DFT results

Compound & Symmetry & Case & Functional & Remark & Result \\
\hline
Sc$_3$Cu$_2$In & P4/mmm & - & r2SCAN+SOC & - & volume per atom 19 Å³/atom \\
SnSi4Ge2C & Pm & - & r²SCAN & - & density 4.135 g/cc; average nearest-neighbour interatomic distance 2.183 angstrom; lattice parameter along the a axis 6.211 angstrom; length of lattice vector b 3.781 angstrom; c 6.641 angstrom; lattice angle β of the conventional cell 90.13 degrees \\
YPdAuAg & F222 & - & MACE-MPA-0 (machine-learned potential) & doubtful: it relaxed to a cell whose proportions differ from the given one's by over 8% & volume per atom 20 Å³/atom \\
BaTiO$_3$ & Amm2 & +1.5% shear strain between [010] and [001] & r²SCAN & - & average nearest-neighbour interatomic distance 2.062 angstrom; minimum distance from Ba to its nearest neighbors 2.771 angstrom; longest Ba–neighbour distance in the first coordination sphere 2.978 angstrom \\